PBEsol run on WGeSi in Cmcm, orthorhombic finished: unit-cell edge length a = 4.608 Å, unit-cell parameter b = 8.005 Å, lattice parameter c = 4.602 Å
PBE run on BaSi6N8 in Imm2, orthorhombic, S(N) (site 3 of 3), 1/16 substitution finished: unit-cell edge length a = 8.058 Å, unit-cell parameter b = 9.542 Å, lattice parameter c = 4.937 Å, doped-site bond distance d_avg, averaged over the 2 nearest neighbours = 2.127 Å, volume change per atom = 2.638 %
PBE run on BaClBr in P4/nmm, tetragonal finished: unit-cell edge length a = 4.930 Å, lattice parameter c = 8.218 Å, crystallographic density Dx = 4.202 g/cc, average nearest-neighbor distance = 3.182 Å, closest atom–atom distance = 3.121 Å; vs measured: BaClBr (Pnma): density = 4.5 g/cm³ (Eu-doped)
PBE run on Ga5Al2PAs6 in Cm, monoclinic, Zn(Al) (site 2 of 2), 1/6 substitution finished: unit-cell edge length a = 6.988 Å, unit-cell parameter b = 4.034 Å, lattice parameter c = 23.14 Å, doped-site bond distance d_avg, averaged over the 4 nearest neighbours = 2.460 Å, volume change per atom = -0.148 %
PBE run on ordered Si0.5Sn0.5 in P3m1, trigonal finished: unit-cell edge length a = 4.256 Å, lattice parameter c = 10.64 Å, crystallographic density Dx = 4.380 g/cc, average nearest-neighbor distance = 2.586 Å, closest contact distance among atoms other than hydrogen = 2.539 Å
PBE run on Mg3CdZn2O6 in P3m1 finished: unit-cell edge length a = 3.339 Å, lattice parameter c = 16.13 Å
PBEsol run on intermetallic RhPbBi in Ima2, orthorhombic finished: unit-cell edge length a = 5.922 Å, unit-cell parameter b = 6.711 Å, lattice parameter c = 6.711 Å, crystallographic density Dx = 12.93 g/cc, average nearest-neighbor distance = 2.905 Å, closest atom–atom distance = 2.904 Å
PBEsol run on zinc cadmium rhodium oxide ZnCdRh4O8 in F-43m, cubic finished: unit-cell edge length a = 8.641 Å
r2SCAN run on GeSi5 in Cmc21 finished: unit-cell edge length a = 3.855 Å, unit-cell parameter b = 10.77 Å, lattice parameter c = 12.73 Å
PBEsol run on intermetallic LiAg3 in P63/mmc, hexagonal finished: unit-cell edge length a = 5.633 Å, lattice parameter c = 4.667 Å, crystallographic density Dx = 8.558 g/cc, average nearest-neighbor distance = 2.802 Å, closest atom–atom distance = 2.798 Å
PBEsol run on ScZn2Te3H in P-6m2, hexagonal finished: unit-cell edge length a = 3.878 Å, lattice parameter c = 10.69 Å, crystallographic density Dx = 6.675 g/cc, average nearest-neighbor distance = 2.636 Å, closest atom–atom distance = 2.239 Å
PBE run on indium monotelluride-II, Se(Te), 1/16 substitution finished: unit-cell edge length a = 6.268 Å, doped-site bond distance d_avg, averaged over the 6 nearest neighbours = 3.041 Å, volume change per atom = -0.939 %